DFT results

With HSE06-D3(BJ)//r2SCAN+rVV10, we obtain for the etch reaction CdF2(s) + Hacac(g) → CdF(acac)(g) + HF(g) of bulk crystalline CdF$_2$ (space group Fm-3m) (remark: only r2SCAN+rVV10 has a lab check's verdict) an energy change of the overall reaction per etched atom of 2.56 eV.
With rev-vdW-DF2, we obtain for the surface reaction POF$_3$_ads → PF$_3$_ads + O_ads on single-crystal Pt(111) (remark: the barrier may be too low, as DFT didn't follow the whole path) an O–P distance in the transition state, breaking bond of 2.55 Å, a modulus of the imaginary harmonic frequency of the transition structure on a rigid slab of 6 cm^-1, a net Bader charge of the adsorbate at the transition state of -0.41 e and a ΔE$_{ZPE}$‡ for the forward reaction of -0.05 eV.
Calculations on a free-standing (111) film of 5 cation layers cut from cubic (Fm-3m) HfO2 (with 4 H2O taken up on each face per 44 Å² cell) with r2SCAN on r2SCAN+rVV10 geometries (remark: not checked against measurements; the film left that phase as it relaxed, and what it became depends on the search; sensitive to the arrangement of H) yield a magnitude of the vacuum-level step across the film of 0.00 eV.
Calculations on the SiBr$_2$I$_2$* → SiBr$_2$I* + I* elementary reaction on Si-terminated ZrSi$_2$ ((021) facet, axes c < a < b) with harmonic transition-state theory on rev-vdW-DF2 (remark: this method missed its lab check on barriers) yield a log10 k$_f$(200 °C) in s⁻¹ of 12.4, a log10 k$_f$(300 °C) in s⁻¹ of 12.4, a log10 k$_f$(400 °C) in s⁻¹ of 12.4, a base-10 logarithm of the per-site reverse rate constant in s⁻¹ at 300 °C and unit coverages of -3.5 and a log10 of the reactive uptake coefficient per gas-surface collision at T = 300 °C of 0.0.